DFT results

Formula & Theory & Remark & Result & lab value \\
\hline
NiAl (110) grown on MgGeAs$_2$ (110) & r2SCAN+rVV10 & - & shortest interatomic distance across the interface 2.42 angstrom; interfacial dipole 0.45 eV & - \\
NiAl/6H-SiC (000-1) contact & r2SCAN with HSE06 band edges & this method failed its lab check & Schottky barrier Φ$_n$ 1.07 eV; Schottky barrier Φ$_p$ 1.84 eV & NiAl on SiC (6H): Schottky barrier for holes 1.37 eV (p-type, I-V) \\
TiNi on β-Ga2O3(001) & r2SCAN with HSE06 band edges & this method failed its lab check & Schottky barrier Φ$_n$ -0.01 eV; Schottky barrier Φ$_p$ 4.20 eV & - \\
PtSi on Cd2SeTe(001) & r2SCAN with HSE06 band edges & this method failed a lab check: a barrier's change between two contacts on one III–V crystal; this method failed a lab check: a barrier's change between two nitrides or other such compounds on Si or Ge & Schottky barrier Φ$_n$ 0.06 eV; Schottky barrier Φ$_p$ 1.04 eV & - \\
Si$_3$Ge (112) [diamond structure (110)] grown on SnTe (110) & r2SCAN+rVV10 & - & ideal work of separation 1.21 J m-2; shortest interatomic distance across the interface 2.57 angstrom; interfacial dipole 0.43 eV & - \\
Al$_{0.1875}$Ga$_{0.8125}$As$_{0.0625}$Sb$_{0.9375}$–GaSb heterointerface grown on GaSb(110) & HSE06 + SOC & - & conduction band offset E$_c$(GaSb) − E$_c$(Al$_{0.1875}$Ga$_{0.8125}$As$_{0.0625}$Sb$_{0.9375}$) -0.025 eV; valence band offset E$_v$(Al$_{0.1875}$Ga$_{0.8125}$As$_{0.0625}$Sb$_{0.9375}$) − E$_v$(GaSb) -0.105 eV; calculated band gap E$_g$ of Al$_{0.1875}$Ga$_{0.8125}$As$_{0.0625}$Sb$_{0.9375}$ 0.724 eV; calculated band gap E$_g$ of GaSb 0.593 eV & - \\
TaC (100)/Si$_2$CN$_4$ (100) & r2SCAN+rVV10 with HSE06 band edges & this method failed a lab check: a barrier's change between two metals on one substrate & Schottky barrier Φ$_n$ 2.76 eV; Schottky barrier Φ$_p$ 3.01 eV & - \\
CaCN$_2$ (11-20) on top of YOF (0001) & r2SCAN+rVV10 with HSE06 band edges & - & valence band offset E$_v$(CaCN$_2$) − E$_v$(YOF) 1.84 eV; conduction band offset E$_c$(CaCN$_2$) − E$_c$(YOF) 0.04 eV & - \\
Al$_3$Sc (111)–TiB (210) interface & r2SCAN+rVV10 & this method failed its lab check & ideal work of separation 3.35 J m-2; adhesion work (no more than twice the surface energy of the metal) 3.00 J m-2; Young's contact angle 0 degrees & - \\
monolayer MoTe2 on Td-WTe2 & r2SCAN+rVV10 & - & work of separation without relaxation 0.298 J m-2; equilibrium interlayer distance d$_{eq}$ 3.489 angstrom; work function Φ of the contact 4.700 eV; E$_{vac}$(with sheet) − E$_{vac}$(without sheet) 0.019 eV & - \\
F-43m SiGe(110) on Pnma Sb2Se3(101) & r2SCAN+rVV10 & - & ideal work of separation 1.03 J m-2; shortest interatomic distance across the interface 2.34 angstrom; interfacial dipole -0.08 eV & - \\
amorphous Si$_3$N$_4$/SiGe$_3$ & DFT (r2SCAN) & a learned potential made the glass; this method failed its lab check & density of the insulating layer 2.773 g/cm^3; ion-clamped dielectric constant of the insulator 3.871 & - \\
Cu (110) grown on InPS$_4$ (100) & r2SCAN+rVV10 & - & shortest interatomic distance across the interface 2.19 angstrom; interfacial dipole -1.03 eV & - \\
HfNi$_2$Si$_2$/Si (111) contact & DFT (r2SCAN) & - & interface energy 1.34 J m-2 & - \\
amorphous Al0.7B0.3O1.5 on GaN & DFT (r2SCAN) & a learned potential made the glass & density of the insulating layer 2.509 g/cm^3; ion-clamped dielectric constant of the insulator 2.416 & - \\
SrTa$_2$O$_6$ (100) on top of rhombohedral LaAlO$_3$ (10-14) & r2SCAN+rVV10 with HSE06 band edges & - & valence band offset E$_v$(SrTa$_2$O$_6$) − E$_v$(LaAlO$_3$) -0.62 eV; conduction band offset E$_c$(SrTa$_2$O$_6$) − E$_c$(LaAlO$_3$) -1.06 eV & - \\